{"compound": "InGaZnO4 with an amorphous structure", "system": "Zn atom (bonded to 5 O; to 4 O without the defect; 3.97 Å from the defect) at an O vacancy (charge +2; the missing O was bonded to 3 In; nearest metals In at 2.1 Å, In at 2.2 Å, In at 2.2 Å, Zn at 3.0 Å and In at 3.2 Å)", "method": "HSE06 on r2SCAN geometries", "remark": "such values missed their lab check; a learned potential made the glass", "quadrupole coupling C_Q of ⁶⁷Zn [MHz]": -16.7}